DFT results

crystal, system, method, remark, Ga 1s XPS binding energy shift (initial-state approximation) referenced to the mean of all Ga sites in the defect-free film [eV], initial-state Ga 1s core-level binding energy shift relative to the same atom in the defect-free structure [eV]
InGaZnO4 in the amorphous state, "Ga atom (bonded to 4 O; 3.83 Å from the defect) at interstitial H (charge -1; as H on metal; nearest metals Ga at 1.8 Å, In at 2.0 Å, Ga at 2.9 Å, In at 2.9 Å and In at 3.0 Å)", r2SCAN, "not checked against measurements; a learned potential made the glass; usually not the lowest form at this charge; without the cell's charged background, about 0.2 eV higher per unit of positive charge; with the core hole its sign may differ", 0.04, -0.06